Calculated properties

According to r²SCAN, La₃Li₃Sb₄ (I4̄3d) has a bulk modulus of 47 GPa.
According to GGA-PBEsol, alpha-aluminium oxide (R3̄c) has a shear modulus of 153 GPa and a Young's modulus of 379 GPa. When Al2O3 (R-3c) is measured, the shear modulus is 152 GPa (corundum, ceramic, 99.5% purity) and the Young's modulus is 380 GPa (α).
According to r²SCAN, the (110) surface of K3LuF6 (Ia-3) has a surface energy of 0.4 J/m2.
According to r2SCAN, against HSE06's band edges, a Hᵢ center in gallium(I) iodide (Cmcm) (remark: relaxed again to a volume 13% larger than its try's) has a defect's donor level, below the conduction-band bottom of 0.79 eV, a defect's acceptor level, above the valence-band top of 1.48 eV, a defect's deepest level, from the nearer band edge of 0.79 eV and a formation energy of interstitial H⁺ at the valence-band top of -0.07 eV.
According to HSE, GaLuO₃ (P6₃cm) has a calculated least direct gap of 4.60 eV and a calculated band gap with spin-orbit coupling of 4.56 eV.
At the HSE level, Ag₅Pd₂In₅S₁₂O₄₈ (P2/m) (remark: the magnetic order is undecided) shows a largest atomic moment of 1.45 μB and a magnetisation of 0.00 T.
According to r²SCAN, a (111)-oriented SnNiLi surface (F4̄3m) (spin-unpolarized) has a surface energy of 0.8 J/m2.
According to r2SCAN+rVV10, Al₂Ag₂HTe₄ (I222) (spin-unpolarized) has a density of 5.65 g/cm³, a cohesive energy of 3.10 eV/atom and a states at Fermi level of 0.19 per eV per atom.
According to r2SCAN with spin-orbit coupling, ΔSCF scaled to measurement, SrLaTaO4F2 (P-1) has an energy of Bi³⁺'s A band in absorption of 4.67 eV.
At the r²SCAN level, a Hᵢ center in Nb₃Lu₆C₈ (P3̄1m) shows a binding energy of one added H atom of 1.43 eV, a volume that one added H atom takes up of -1.2 Å³ and a change of the cell's net moment with one H atom added of -0.89 μB.
According to r²SCAN, Pt₂Ta₈C₇ (P4/mmm) has a density of 15.44 g/cm³, an energy above competing phases of 105 meV/atom, a cohesive energy of 8.15 eV/atom and a states at Fermi level of 0.40 per eV per atom.
At the r²SCAN level, Ba2CaIrO6 (Fm-3m) shows a net magnetic moment of 0.0 μB/atom.
According to r²SCAN, Cd4Be3Si3O12Te (P-43n) has a volume of 14 Å³/atom.
According to r²SCAN, Ir₃Y (Pm3̄m) has a volume of 16 Å³/atom.
According to r2SCAN+U, CoLiP₂O₇ (C2) has a volume of 10 Å³/atom.
At the r²SCAN level, Zr₄GaN₄ (R3m) shows a net magnetic moment of 0.0 μB/atom.
At the HSE level, Ge₃Si (P4̄m2) shows a calculated least direct gap of 1.18 eV.
According to r²SCAN, Sn₄HfO₁₀ (Cmmm) has a net magnetic moment of 0.0 μB/atom.
According to r²SCAN, VGaSi₂₂O₄₈ (C2) has a bulk modulus of 36 GPa.
At the r2SCAN+rVV10 level, Rh₆CsTe₂ (P4/mmm) (remark: the magnetic order is undecided) shows a net magnetic moment of 0.0 μB/atom.
According to the study of adsorption in HSE06+D4 (starting from r2SCAN+rVV10's structures), the (10-1) surface of Ac2MgZrTe6 (P21/c) (slab: large) has an adsorption energy of CO by HSE06+D4 of -0.57 eV.
According to r2SCAN+rVV10, Ge4SeS3 (P-1) has a shear modulus of 22 GPa and a Young's modulus of 54 GPa.
According to r²SCAN, Ni₄CeSi (Cmmm) has a shear modulus of 67 GPa and a Young's modulus of 177 GPa.
At the r²SCAN level, CoFeGe₂ (P2₁) shows a density of 8.67 g/cm³, an energy above competing phases of 151 meV/atom, a cohesive energy of 4.25 eV/atom and a states at Fermi level of 0.43 per eV per atom.
At the r2SCAN+rVV10 level, Cd₂PmF₇ (P6₃/mmc) shows a formation energy of -3.3 eV/atom.
According to HSE, ZnMg₂TeO₆ (Pna2₁) has a calculated least direct gap of 4.36 eV.
At the r2SCAN+rVV10 level, AgMo6Te6 (C2/m) shows a bulk modulus of 38 GPa.
According to r2SCAN+rVV10, BiSbO3(SeO4) (P-3) has a formation energy of -1.2 eV/atom.
At the r²SCAN level, Sr3Sb2O6 (R-3) shows a volume of 18 Å³/atom.
According to GGA-PBEsol, SnPBr (P4₁) has a volume of 29 Å³/atom.
According to GGA-PBEsol, CaNi4B (P6/mmm) has a density of 6.57 g/cm³ and a states at Fermi level of 0.50 per eV per atom.
According to r2SCAN+rVV10, a (100)-oriented Al₃BaLiN₄ surface (I4₁/a) (remark: may be polar) has a surface energy of 2.4 J/m2.